{"compound": "4H-SiC", "space_group": "P63mc", "system": "Ge at the Si position neighboring O at the C position, 4H polytype, charge +1, spin 1/2, on the hexagonal site of C and the quasi-cubic site of Si, about Cs symmetry, nucleus: Ge with 3 C at 1.93 Å, part of the defect and with the most spin", "method": "HSE", "remark": "the isotropic part lacks core polarization", "principal ⁷³Ge hyperfine value (smallest in size) [MHz]": -172, "principal ⁷³Ge hyperfine value (middle in size) [MHz]": -172, "principal ⁷³Ge hyperfine value (largest in size) [MHz]": -252}
{"compound": "zinc-blende SiGe", "space_group": "F-43m", "system": "interstitial Cr, an ordered alloy, charge +1, spin 5/2, about Td symmetry, nucleus: Ge with 4 Si at 2.39 to 2.40 Å, 4.9 Å from the atom with the most spin, mean of 4 alike", "method": "HSE", "remark": "the isotropic part lacks core polarization", "principal ⁷³Ge hyperfine value (smallest in size) [MHz]": -1.91, "principal ⁷³Ge hyperfine value (middle in size) [MHz]": -1.91, "principal ⁷³Ge hyperfine value (largest in size) [MHz]": -2.13}
{"compound": "α-quartz GeO2", "system": "F at the O position neighboring an O vacancy defect, charge 0, spin 1/2, about C1 symmetry, nucleus: Ge with 3 O at 1.78 to 1.79 Å, with the most spin", "method": "HSE", "remark": "this charge is never the stable one; the isotropic part lacks core polarization", "principal ⁷³Ge hyperfine value (smallest in size) [MHz]": -528, "principal ⁷³Ge hyperfine value (middle in size) [MHz]": -528, "principal ⁷³Ge hyperfine value (largest in size) [MHz]": -564}
{"compound": "diamond-cubic Ge", "space_group": "Fd-3m", "system": "substitutional Mg dopant, at the measured lattice, charge -1, spin 1/2, about Cs symmetry, nucleus: Ge with 4 Ge at 2.42 to 2.46 Å, 2.42 Å from the atom with the most spin, mean of 2 alike", "method": "HSE", "remark": "not fully relaxed; probably depends on the cell's size; sensitive to the k-mesh; the isotropic part lacks core polarization", "principal ⁷³Ge hyperfine value (smallest in size) [MHz]": -0.82, "principal ⁷³Ge hyperfine value (middle in size) [MHz]": 3.84, "principal ⁷³Ge hyperfine value (largest in size) [MHz]": 4.41}